Calculated properties

We ran r²SCAN+U on FeRbP$_{2}$O$_{7}$ (P2$_{1}$/c) and found that its average Bader volume of Rb is 25.6 Å^3, its average Bader volume of Fe is 7.5 Å^3, its average Bader volume of P is 2.8 Å^3 and its average Bader volume of O is 15.7 Å^3.